First-principles data

r²SCAN+U predicts that Ca4V3O7 in Immm has a magnetic moment per atom of 0.00 Bohr magnetons per atom. r²SCAN+rVV10 gives Ti₂SnO₅ in C2/m an E_form of -2.77 eV atom⁻¹. r²SCAN+rVV10 gives ErO(SeH) in P4/nmm an E_form of -2.20 eV atom⁻¹. r²SCAN+rVV10 predicts that CrSn₃P₄ in P3 (remark: the magnetic order is undecided) has a magnetic moment per atom of 0.00 Bohr magnetons per atom. r2SCAN predicts that YTh₄CoPd₁₄ in C2/m has an E_form of -0.86 eV atom⁻¹. r2SCAN predicts that HoCu₄Au in F4̄3m has a volume of 14.5 A^3/atom. r²SCAN+rVV10 predicts that Zn₂GaO₃(NO₃) in P3̄ has a volume of 12.0 A^3/atom. r2SCAN predicts that La₂Rh₃C₂ in P6₃/mmc has a magnetic moment per atom of 0.00 Bohr magnetons per atom. HSE06 predicts that LiNbO3-type PbNiO₃ has a magnetic moment per atom of 0.00 Bohr magnetons per atom. r²SCAN+rVV10 gives rock-salt MgSe a density of 4.23 g/cm³, an E_hull (compound itself excluded from the hull) of -720 meV/atom and a cohesion energy of 3.73 eV atom⁻¹. In the lab, it shows a density of 4.21 g/cm³ (rock salt). In the lab, MgSe (phase not stated) shows a cohesive energy of 662 kJ/mol, or 3.43 eV per atom (heats of formation). r²SCAN+U predicts that Mo₂O₅ in Cccm has a shear modulus μ of 22 GPa and an elastic modulus (E) of 55 GPa. HSE06 predicts that Mg₃B₂I₁₂ in P3̄ has a computed min. direct gap of 3.87 eV. r²SCAN+rVV10 gives Y₂Be₂[B₂O₆(OH)](OH)₃ in P2₁ a density of 3.94 g/cm³, an E_hull (compound itself excluded from the hull) of 29 meV/atom and a cohesion energy of 5.96 eV atom⁻¹. r2SCAN gives Mn₃Ru in P4/mmm a density of 7.95 g/cm³, an E_hull (compound itself excluded from the hull) of -90 meV/atom, a cohesion energy of 4.15 eV atom⁻¹ and an electronic density of states at the Fermi level N(E_F) of 0.46 per eV per atom. r²SCAN+U+rVV10 predicts that YCoSbO₆ in P1̄ has a magnetic moment per atom of 0.00 Bohr magnetons per atom. r2SCAN gives Mn₂Ga₆P in Cmm2 a magnetic moment per atom of 0.02 Bohr magnetons per atom.